Calculated properties

The ligand transfer F* + HfCl4 → Cl* + HfFCl3, which hands Cl to a top La atom (originally bonded to 9 F) on LaF3(0001) (1.33 nm² cell) was studied in transition-state theory on ωB97M-V//r2SCAN+rVV10 (remark: r2SCAN+rVV10 missed its lab check on barriers; a higher saddle may lie on the way; a lower path may exist; the products lie above the transition state), where its log10 of the rate constant of crossing the barrier in s⁻¹ (from the adsorbed state, 150 °C) equals 5.9, its log10 of the rate constant of crossing the barrier in s⁻¹ (from the adsorbed state, 250 °C) equals 7.3 and its log10 of the rate constant of crossing the barrier in s⁻¹ (from the adsorbed state, 350 °C) equals 8.1.

Within HSE06, La on Hf's site next to Ta on Hf's site in monoclinic HfO2 (space group P21/c) (charge +1, spin 1/2, about C1 symmetry, nucleus: La with 7 O at 2.29 to 2.42 Å, part of the defect, 2.35 Å from the atom with the most spin) (remark: the isotropic part lacks core polarization) is found to have an isotropic ¹³⁹La hyperfine coupling a of 123 MHz and an axial ¹³⁹La hyperfine coupling b (A∥ = a + 2b) of 39.2 MHz.

An O atom (bonded to 2 Ga; 2.61 Å from the defect) at interstitial H (charge -1; as H on metal; nearest metals Ga at 1.6 Å, Ga at 1.7 Å, Ga at 2.8 Å, Ga at 3.0 Å and Ga at 3.1 Å) in amorphous oxide of Ga and Zn in the atomic ratio 5:1 was studied in r2SCAN (remark: such values missed their lab check; a learned potential made the glass; usually not the lowest form at this charge), where its quadrupole coupling C_Q of ¹⁷O equals 4.83 MHz and its field-gradient asymmetry η equals 0.43.

Within PBEsol ΔSCF on r2SCAN+rVV10 geometries, a surface Zr atom (bonded to 7 O, and to O of the adsorbate; 1.2 Å below the adsorbate-free surface's top heavy atom) beside intact adsorbed tricarbonyl(1,3-cyclohexadiene)ruthenium on hydroxylated (-111) surface of monoclinic ZrO2 with 4.5 bridging OH groups per nm² (areal coverage of 0.75 per square nanometer) (remark: its lab check passed, but had no case like this; its calibration, in a metal, may not carry over; less sure for a transition metal in a compound) is found to have a core-level Zr 3d5/2 binding energy (from the vacuum level of the adsorbate-free surface, calibrated to one measured line) of 186.26 eV.